Computed values

The nearest metal to an H on metal at an O vacancy holding two H (charge +2) in a-InGaZnO4 model prepared by cooling at 3 K/ps was studied in HSE06 ΔSCF on r2SCAN geometries (remark: not checked against measurements; a learned potential made the glass; without the cell's charged background, about 0.2 eV higher per unit of positive charge; some sites include a lasting rearrangement of the glass), where its average Ga 2p binding energy shift for 5 sites occupied by Ga, with respect to the Ga average in the defect-free film equals 0.24 eV, its Ga 2p binding energy minus its mean value in the defect-free film (minimum over 5 Ga sites) equals -0.04 eV and its highest Ga 2p core-level shift among 5 Ga sites, relative to the mean Ga 2p binding energy of the defect-free film equals 0.50 eV.